We ran r2SCAN+U on the scandium chromium vanadium oxide ScCr2VO6 (No. 146) and found that its modulus of rigidity is 99.3 GPa, its Young's modulus E is 259 GPa, its Poisson's ratio is 0.30, its mass density is 4.78 g/cm^3, its K is 216 GPa and its Ranganathan–Ostoja-Starzewski anisotropy index is 0.07.
We ran DFT-r2SCAN on Sc4NiRu intermetallic (No. 123) and found that its modulus of rigidity is 43.0 GPa, its Young's modulus E is 110 GPa, its Poisson's ratio is 0.28, its mass density is 4.80 g/cm^3, its K is 79.3 GPa and its Ranganathan–Ostoja-Starzewski anisotropy index is 0.51.